First-principles data

Within r2SCAN+rVV10, C20H34N4O8 (P-1) is found to have an electrons per atom (filled shells, C 2p) of 2.8, a band centre from the valence band top (filled shells, C 2p) of -4.59 eV, an electrons per atom (filled shells, H 1s) of 0.6, a band centre from the valence band top (filled shells, H 1s) of -5.42 eV, an electrons per atom (filled shells, O 2p) of 4.8 and a band centre from the valence band top (filled shells, O 2p) of -2.55 eV.
Within DFT (r2SCAN), Zr<sub>2</sub>Pt<sub>9</sub>Zn (P4/mmm, No. 123) is found to have an interband ε2 (3 eV) of 23 and an interband ε2 (5 eV) of 9.1.
Ca<sub>2</sub>RhGe<sub>2</sub> (C2/m, No. 12) was studied in DFT (r2SCAN), where its nearest neighbours (Rh–Ge) equals 2.46 Å, its nearest neighbours (Ge–Ge) equals 2.60 Å and its nearest neighbours (Ca–Ge) equals 2.97 Å.
Ag<sub>3</sub>TcBr<sub>7</sub> (Cm, No. 8) was studied in r2SCAN+rVV10, where its magnetic moment equals 0.00 μB per atom.
Within r2SCAN+rVV10, recoil-free γ-ray resonance absorption by neptunium-237 in Rb<sub>2</sub>U<sub>2</sub>NpS<sub>6</sub> (C2/m, No. 12) is found to have an isomer shift against NpAl2 (Np) of 19 mm/s.
La<sub>6</sub>ZnN<sub>2</sub> (I4/mmm, No. 139) was studied in r2SCAN+rVV10, where its interband ε2 (3 eV) equals 6.4 and its interband ε2 (5 eV) equals 5.9.
NaPb<sub>2</sub>AcSe<sub>4</sub> (I4/mmm, No. 139) was studied in r2SCAN+rVV10 shifted to the HSE06 gap, where its refractive index at 589 nm (across c) equals 4.16 and its refractive index at 589 nm (along c) equals 4.06.
Y<sub>3</sub>RhIn<sub>3</sub>Ge<sub>2</sub> (P-62m, No. 189) was studied in DFT (r2SCAN), where its shear modulus equals 58.9 GPa, its Young's modulus equals 145 GPa, its Poisson ratio equals 0.23, its density equals 7.24 g/cm³, its hydrostatic bulk modulus equals 90.2 GPa and its universal anisotropy index equals 0.20.
Sc10PdAg3 (P63/mmc) was studied in DFT (r2SCAN), where its reflectance (450 nm) equals 49 %, its reflectance (550 nm) equals 55 %, its reflectance (633 nm) equals 55 % and its reflectance (650 nm) equals 56 %.
Within DFT (r2SCAN), ScNi<sub>5</sub>Si<sub>2</sub> (Immm, No. 71) is found to have a reflectance (450 nm) of 49 %, a reflectance (550 nm) of 57 %, a reflectance (633 nm) of 63 % and a reflectance (650 nm) of 63 %.
Cs<sub>3</sub>Al<sub>2</sub>H<sub>9</sub> (P6<sub>3</sub>/mmc, No. 194) was studied in DFT (r2SCAN), where its electron effective mass equals 0.52 electron masses.
Mg<sub>2</sub>Rh<sub>5</sub>PtB<sub>2</sub> (P4/mbm, No. 127) was studied in DFT (r2SCAN), where its volume equals 13.2 Å³ per atom.